Compound & System & Theory & Remark & Si–H bond length [Å] & Si–O bond length [Å] & Si–N bond length [Å] & Bond length between adsorbate Si and surface O [Å] & Height h above the top non-H atom of the adsorbate-free slab [Å] \\
\hline
α-cristobalite SiO2(101) with 4.9 single silanols per nm² & Si atom (in C4H12NOSi; bonded to H, O and N, and to O of the surface) of the adsorbed product of the step O-SiH2(NEt2)* + N2O → O-SiH(NEt2)(OH)* + N2 (earlier: SiH2(NEt2)2 binds at O-H and loses NEt2 as HNEt2), coverage 0.61 per nm² & r2SCAN+rVV10 & the product may have lower forms & 1.48 & 1.64 & 1.72 & 1.62 & 1.4 \\